First-principles data

Task: estimate the DFT (LDA) result for InSb.
Answer: formation energy -0.09 eV per atom
Measurements on it find a formation enthalpy of -30.7 kJ/mol (ZnS type, 298 K).

Q: What does DFT (r2SCAN) give for a (10-11) slab of Pd3Se2 [R32, rhombohedral]?
A: The adsorption energy of OH by r2SCAN is 0.81 eV, the adsorption energy of OOH by r2SCAN is 4.12 eV and the adsorption energy of OH less that of OOH by r2SCAN is -3.314 eV.